Calculated properties

formula; case; theory; remark; ΔE_f (q = +1) from the H-terminated site [eV]; ΔE_f (q = 0) from the H-terminated site [eV]; ΔE_f (q = -1) from the H-terminated site [eV]
Ge dangling bond back-bonded to two Ge and one O near the SiO2/Ge(001) interface; 0.6 Å into the Ge from interface 1, Fermi level at the VBM of Ge, against H2 molecules; HISS; "one site in one model; not checked against measurements"; 0.71; 0.98; 1.29